Simulation summary

- polar orthorhombic (Pca21) HfO2 with Al on 6.25% of the cation sites, Sc on 6.25% of the cation sites and compensating vacancies on 3.12% of the O sites, stress-free, one quasi-random Hf28Al2Sc2O62 cell, uniform polarization reversal with oxygen crossing the cation planes, through Pbcm: r2SCAN+rVV10 mean travel of the anions relative to the cations 0.811 Å, effective charge of an anion over its travel -2.02 e
- polar o-HfO2 with 6.25% of the cations replaced by Si, (111)-oriented film at +1% epitaxial strain, biaxial, one Hf30Si2O64 special quasirandom structure, uniform switching in which polar layers become spacers and vice versa: r2SCAN+rVV10 mean travel of the anions relative to the cations 0.411 Å, effective charge of an anion over its travel -1.89 e
- polar o-ZrO2 with 3.12% of the cations replaced by Sr and 1.56% of the O sites left vacant as compensation, biaxially strained (-2%) (001) film, single Zr31SrO63 SQS, coherent polarization reversal through the tetragonal structure: r2SCAN+rVV10 mean travel of the anions relative to the cations 0.541 Å, effective charge of an anion over its travel -2.05 e
- Pca2_1 HfO2:Ca with 3.12% Ca on the cation sublattice and 1.56% compensating plus 1.56% uncompensated V_O on the O sublattice, fully relaxed at zero stress, one Hf31CaO62 special quasirandom structure, uniform switching path that exchanges the polar and spacer layers: r2SCAN+rVV10 mean travel of the anions relative to the cations 0.549 Å, effective charge of an anion over its travel -1.99 e
- polar o-ZrO2 with 6.25% of the cations replaced by Sc and 1.56% of the O sites left vacant as compensation, biaxially strained (+3%) (111) film, single Zr30Sc2O63 SQS, coherent polarization reversal through the tetragonal structure: r2SCAN+rVV10 (remark: the polar phase is strongly distorted; the tetragonal structure is distorted) mean travel of the anions relative to the cations 0.429 Å, effective charge of an anion over its travel -1.95 e
- Gd,Ce-codoped polar orthorhombic (Pca2_1) Hf0.5Zr0.5O2 with Gd on 6.25% and Ce on 3.12% of the cation sites and compensating vacancies on 1.56% of the O sites, fully relaxed at zero stress, one Zr15Hf14Gd2CeO63 special quasirandom structure, uniform switching path that exchanges the polar and spacer layers: r2SCAN+rVV10 mean travel of the anions relative to the cations 0.509 Å, effective charge of an anion over its travel -1.95 e
- polar orthorhombic (Pca21) HfO2 with Ba on 3.12% of the cation sites and compensating vacancies on 1.56% of the O sites, (001) film at -3% biaxial strain, one quasi-random Hf31BaO63 cell, uniform polarization reversal with oxygen crossing the cation planes, through Pbcm: r2SCAN+rVV10 mean travel of the anions relative to the cations 0.647 Å, effective charge of an anion over its travel -1.97 e
- polar o-ZrO2 with 3.12% of the cations replaced by Ca and 1.56% of the O sites left vacant as compensation, Zr31CaO63 SQS (one configuration), (111) film strained biaxially by +2%, collective polarization reversal, anions crossing the cation planes, Pbcm-mediated: r2SCAN+rVV10 mean travel of the anions relative to the cations 0.764 Å, effective charge of an anion over its travel -2.01 e
- polar o-phase (Pca21) HfO2 containing uncompensated O vacancies at a site concentration of 3.12%, (111) film at -2% biaxial strain, Hf32O62 cell, uniform polarization reversal through the tetragonal structure: r2SCAN+rVV10 mean travel of the anions relative to the cations 0.632 Å, effective charge of an anion over its travel -1.95 e
- polar o-HfO2 with 3.12% of the cations replaced by Pb and 1.56% of the O sites left vacant as compensation, fully relaxed at zero stress, one Hf31PbO63 special quasirandom structure, uniform switching path that exchanges the polar and spacer layers: r2SCAN+rVV10 mean travel of the anions relative to the cations 0.551 Å, effective charge of an anion over its travel -1.94 e
- Al,Y-codoped polar orthorhombic (Pca2_1) HfO2 with Al on 6.25% and Y on 6.25% of the cation sites and compensating vacancies on 3.12% of the O sites, 0 GPa, one Hf28Al2Y2O62 quasirandom supercell, spatially uniform +P to −P switching, cross-plane oxygen motion through Pbcm: r2SCAN+rVV10 (remark: the polar phase is strongly distorted) mean travel of the anions relative to the cations 0.902 Å, effective charge of an anion over its travel -2.01 e
- Pca2₁ ZrO2 with Sc on 6.25% and Nb on 6.25% of the cation sites, 0 GPa, one Zr28Sc2Nb2O64 quasirandom supercell, spatially uniform +P to −P switching, cross-plane oxygen motion through Pbcm: r2SCAN+rVV10 mean travel of the anions relative to the cations 0.696 Å, effective charge of an anion over its travel -2.02 e
- wurtzite GaN with La on 8.33% of the cation sites, (0001) film at +2% biaxial strain, one quasi-random Ga44La4N48 cell, uniform polarization reversal through the layered hexagonal structure: r2SCAN+rVV10 mean travel of the anions relative to the cations 1.200 Å, effective charge of an anion over its travel -3.05 e
- polar o-Hf0.5Zr0.5O2 with 6.25% of the cations replaced by Ce, biaxially strained (-1%) (111) film, single Hf15Zr15Ce2O64 SQS, coherent polarization reversal through the tetragonal structure: r2SCAN+rVV10 mean travel of the anions relative to the cations 0.576 Å, effective charge of an anion over its travel -1.96 e
- wurtzite ZnO with 25% Cd on the cation sublattice, zero stress, one Zn36Cd12O48 SQS supercell, coherent switching path through the planar layered-hexagonal structure: r2SCAN+rVV10 mean travel of the anions relative to the cations 1.246 Å, effective charge of an anion over its travel -2.00 e
- wurtzite AlN with 33.3% In on the cation sublattice, (0001) thin film, in-plane biaxial strain +3%, one Al32In16N48 quasirandom supercell, homogeneous ferroelectric switching along the path through the planar h-BN-like configuration: r2SCAN+rVV10 mean travel of the anions relative to the cations 1.136 Å, effective charge of an anion over its travel -3.06 e